Within r²SCAN+rVV10 with HSE06 band edges, Cc Cu2SiS3(010) on R-3m CdCN2(01-12) is found to have a valence band offset of Cu2SiS3 with respect to CdCN2 of 1.20 eV and a conduction band offset of Cu2SiS3 with respect to CdCN2 of 0.11 eV.

Within DFT (r2SCAN), crystalline ScZrC2 on amorphous ZrO2 with 4.5 O/nm² between them (remark: a learned potential made the glass) is found to have a Φ_m,vac (separated metal slab) of 4.787 eV.

Within r²SCAN+rVV10 with HSE06 band edges, HfSiO4 (101) on YF3 (010) is found to have a valence band offset of HfSiO4 with respect to YF3 of 3.24 eV and a conduction band offset of HfSiO4 with respect to YF3 of 0.22 eV.

a ZrMo2/GaN (10-10) Schottky junction was studied in DFT (r2SCAN), where its interface energy E_int equals 0.56 J/m^2.